DFT results

* the reaction Al(CH3CH(CH2)CH3)3* + Ti(CH3)Cl3* → Al(CH3CH(CH2)CH3)3Cl* + Ti(CH3)Cl2* on Al-terminated γ-TiAl(110): rev-vdW-DF2 (remark: the saddle is only one stage's, and another may be higher; DFT didn't follow the whole path) titanium-chlorine distance in the activated complex (bond being broken) 3.91 Å, Al-Cl bond length in the transition state (forming bond) 2.49 Å, abs(ν_imag) at the TS, rigid slab 18 cm-1, net charge on the adsorbate at the saddle point (Bader partitioning) -1.90 e, ΔZPE‡ (forward) -0.06 eV
* the reaction Ti(NH)Cl* → Ti(NH)* + Cl* on N/Ti-terminated TiN(100): rev-vdW-DF2 titanium-chlorine distance in the activated complex (bond being broken) 3.84 Å, abs(ν_imag) at the TS, rigid slab 61 cm-1, net charge on the adsorbate at the saddle point (Bader partitioning) -0.55 e, ΔZPE‡ (forward) -0.03 eV